First-principles data

The (110) surface plane of HfZrO4 (hafnium zirconate) in I4_1/amd (3.6 Å thick film) was studied in LDA, where its VBM depth below vacuum equals 6.04 eV.